DFT results

r²SCAN+D3(BJ) predicts that C replacing N (site 6 of 8) in YScN₂ [Pmm2, No. 25] (site fraction 1/16) (remark: doubtful: it includes the strain energy of another functional's geometry) has an energy of substitution of 4.22 eV.
r²SCAN-L gives Hf₂Ta₅C₇ [R3̄m, No. 166] (remark: doubtful: it includes the strain energy of another functional's geometry) a formation energy per atom of -0.83 eV atom⁻¹.
GGA-PBEsol gives Sb substituting for Sn in Ag2FeSnSe4 [Pmn21] (1 in 4) (remark: doubtful: it includes the strain energy of another functional's geometry) an energy of substitution of 0.72 eV.
GGA-PBEsol gives Ba₂OHI [C2/m, No. 12] an atomic volume of 27.4 Å³ per atom.